Relaxed structures from a DFT study of a free-standing (0001) film of 4 cation layers cut from hexagonal (P-3m1) La2O3; indexed on a 3.9 × 3.9 × 6.1 Å cell, 2×2 cell, with 7 H2O taken up on each face per 53 Å² cell

They can include metastable forms, forms that only their symmetry keeps from distorting, and reference structures, such as a clean host or a free molecule. Many lattices were held, and may come from another functional. Learned potentials proposed many of the starting structures, and made any amorphous part.

A film (28 H, 16 La and 38 O atoms), relaxed in r2SCAN+rVV10:
82
Lattice="7.8549 0 0 3.9274 6.8025 0 0 0 32" pbc="T T F"
H 1.277 1.289 7.007
O 4.298 4.6 7.815
O 1.116 1.269 7.953
H 5.238 4.741 8.099
H 3.819 5.409 8.097
H 0.417 0.573 8.154
H 4.931 2.772 8.484
H 6.315 0.398 8.632
H 2.285 3.801 8.667
H 7.37 5.149 8.877
O 5.229 2.112 9.123
O 6.619 4.59 9.121
O 11.006 6.782 9.058
H 4.422 0.525 9.297
O 9.588 3.881 9.453
H 2 1.104 9.728
H 4.249 4.401 9.672
La 7.612 2.513 9.97
O 8.094 6.726 10.028
O 4.235 4.478 10.649
O 1.769 1.176 10.673
La 9.968 5.642 11.044
La 4.049 2.108 11.303
La 6.223 5.675 11.317
O 6.324 1.363 11.763
O 8.054 4.227 11.778
H 7.67 0.464 12.431
H 9.394 3.438 12.423
H 6.236 3.007 12.546
O 2.399 3.308 12.914
O 4.195 6.53 12.92
O 3.747 0.191 12.998
O 5.636 3.6 13.053
La 1.999 1.132 14.431
La 5.816 1.122 14.367
La 7.832 4.593 14.354
La 3.947 4.562 14.567
O 7.815 2.314 14.962
O 9.789 5.673 15.02
O 3.948 2.29 15.172
O 5.943 5.663 15.165
O 1.947 1.135 16.83
O 5.884 1.094 16.837
O 3.921 4.601 17.04
O 7.88 4.572 16.982
La 7.835 2.273 17.435
La 3.925 2.244 17.57
La 5.953 5.736 17.635
La 9.794 5.725 17.648
O 7.825 0.329 18.949
O 3.865 0.26 19.004
O 1.841 2.987 19.087
O 6.008 3.042 19.082
H 4.111 6.314 19.456
H 5.595 3.802 19.571
H 10.013 3.795 19.578
O 5.49 5.416 20.239
O 10 5.352 20.225
La 5.734 0.858 20.686
La 2.055 0.957 20.698
La 7.817 4.401 20.959
O 4.002 2.466 21.328
O 7.765 1.981 21.354
La 3.85 4.876 22.032
O 7.815 6.566 21.974
H 7.824 1.93 22.33
H 3.948 2.23 22.273
O 9.532 3.85 22.55
H 7.166 6.645 22.704
O 6.31 4.071 22.944
O 5.389 6.739 22.879
O 10.403 6.775 22.881
H 9.544 6.404 23.126
H 9.326 3.33 23.334
H 6.329 4.942 23.371
H 1.038 0.524 23.518
H 5.199 3.333 23.847
H 7.036 1.244 23.903
H 7.166 2.808 23.905
O 4.246 3.077 24.048
O 7.628 1.988 24.186
H 4.148 2.944 24.993

A film (28 H, 16 La and 38 O atoms), relaxed in r2SCAN+rVV10:
82
Lattice="7.8549 0 0 3.9274 6.8025 0 0 0 32" pbc="T T F"
H 7.63 3.856 6.989
O 4.16 4.845 7.812
O 7.539 3.73 7.936
H 6.586 3.485 8.145
H 4.62 4.026 8.098
H 4.751 5.588 8.096
H 10.742 6.306 8.473
H 5.455 1.89 8.637
H 2.462 3.509 8.668
H 2.249 0.421 8.874
O 1.387 0.054 9.115
O 6.394 0.091 9.115
O 5.475 2.76 9.065
H 4.621 0.192 9.295
O 2.254 2.998 9.458
H 7.828 4.597 9.703
H 3.962 4.911 9.676
O 3.972 0.271 10.025
La 7.94 1.95 9.968
O 7.776 4.365 10.649
O 4.021 4.86 10.652
La 3.971 2.435 11.043
La 9.721 5.863 11.291
La 6.057 5.972 11.316
O 6.304 1.396 11.765
O 1.791 1.482 11.765
H 1.77 3.034 12.422
H 6.198 3.036 12.432
H 7.651 0.51 12.541
O 5.777 3.797 12.907
O 9.935 3.843 12.916
O 7.922 6.553 12.998
O 3.963 6.514 13.072
La 1.976 1.098 14.351
La 5.841 1.079 14.365
La 7.869 4.596 14.462
La 3.941 4.569 14.565
O 3.918 2.264 15.012
O 7.842 2.26 14.96
O 5.917 5.697 15.167
O 9.826 5.684 15.191
O 1.956 1.145 16.811
O 5.865 1.132 16.835
O 3.94 4.569 17.042
O 7.864 4.565 16.99
La 7.841 2.259 17.438
La 3.913 2.233 17.541
La 5.942 5.749 17.638
La 9.806 5.731 17.652
O 7.819 0.313 18.93
O 3.86 0.275 19.004
O 1.846 2.985 19.087
O 6.006 3.032 19.096
H 4.131 6.318 19.461
H 5.585 3.793 19.57
H 10.012 3.794 19.58
O 9.992 5.346 20.237
O 5.478 5.431 20.238
La 5.726 0.856 20.686
La 2.061 0.965 20.711
La 7.811 4.392 20.959
O 7.761 1.968 21.35
O 4.007 2.462 21.353
La 3.842 4.878 22.034
O 7.811 6.557 21.977
H 7.82 1.916 22.326
H 3.955 2.231 22.298
O 9.529 3.829 22.544
H 7.161 6.636 22.707
O 6.308 4.069 22.938
O 5.388 6.737 22.887
O 10.396 6.773 22.888
H 9.534 6.407 23.128
H 9.321 3.318 23.333
H 6.327 4.94 23.365
H 1.04 0.521 23.529
H 7.032 1.24 23.906
H 7.163 2.803 23.904
H 5.197 3.342 23.856
O 4.244 3.094 24.065
O 7.624 1.984 24.189
H 4.153 2.965 25.011

A film (28 H, 16 La and 38 O atoms), relaxed in r2SCAN+rVV10:
82
Lattice="7.8549 0 0 3.9274 6.8025 0 0 0 32.3" pbc="T T F"
H 1.308 1.253 7.017
O 4.3 4.584 7.802
O 1.127 1.249 7.959
H 5.239 4.723 8.089
H 3.821 5.391 8.089
H 0.428 0.552 8.158
H 4.936 2.754 8.477
H 6.323 0.382 8.633
H 2.282 3.791 8.657
H 7.372 5.131 8.869
O 5.233 2.094 9.117
O 6.619 4.576 9.113
O 11.013 6.766 9.062
H 4.424 0.507 9.295
O 9.583 3.873 9.442
H 2.002 1.093 9.728
H 4.252 4.384 9.666
La 7.614 2.499 9.966
O 8.096 6.712 10.029
O 4.237 4.46 10.642
O 1.773 1.166 10.674
La 9.971 5.625 11.042
La 4.054 2.092 11.301
La 6.224 5.661 11.311
O 6.328 1.348 11.761
O 8.053 4.212 11.775
H 7.671 0.448 12.429
H 9.398 3.423 12.422
H 6.24 2.994 12.544
O 2.403 3.296 12.911
O 4.197 6.512 12.916
O 3.75 0.177 12.996
O 5.637 3.586 13.05
La 2 1.119 14.426
La 5.816 1.109 14.364
La 7.834 4.58 14.35
La 3.953 4.547 14.567
O 7.815 2.302 14.959
O 9.792 5.657 15.017
O 3.948 2.276 15.17
O 5.95 5.65 15.162
O 1.946 1.126 16.822
O 5.88 1.082 16.831
O 3.929 4.584 17.042
O 7.882 4.559 17.004
La 7.834 2.255 17.434
La 3.921 2.226 17.577
La 5.957 5.738 17.643
La 9.805 5.713 17.636
O 3.863 0.26 19.023
O 7.803 0.335 18.965
O 1.837 2.932 19.122
O 6.005 3.007 19.094
H 5.575 3.776 19.548
H 4.158 6.327 19.457
H 9.988 3.777 19.571
O 9.98 5.304 20.174
O 5.48 5.422 20.185
La 5.722 0.781 20.674
La 2.048 0.971 20.788
La 7.779 4.36 20.895
O 7.699 1.938 21.389
O 4.022 2.392 21.408
La 3.891 4.798 21.978
O 7.789 6.49 21.97
H 4.182 2.13 22.342
H 7.734 1.985 22.352
O 9.519 3.745 22.46
O 6.26 4.04 22.776
H 7.288 6.59 22.794
O 10.404 6.643 22.903
O 5.31 6.724 22.904
H 9.606 6.123 23.077
H 9.441 3.508 23.389
H 6.307 4.811 23.356
H 0.689 0.294 23.459
H 5.783 2.753 23.561
H 5.75 1.168 23.763
O 5.24 1.995 23.944
O 3.642 3.992 24.581
H 4.165 3.163 24.656
H 3.947 4.571 25.283
